[MACE-MPA-0+D3(BJ) (machine-learned potential)] Ca2CdAs2 [Cmc21, #36], neutral As-site vacancy (VAs) (8-fold site), 30-atom supercell, elemental reference states: defect formation energy = 2.9 eV
[MACE-MPA-0 (machine-learned potential)] Sn4S3SeTe4 [Cm, #8], neutral Sn-site vacancy (VSn) (site 3 of 3), 48-atom supercell, elemental reference states: defect formation energy = 1.0 eV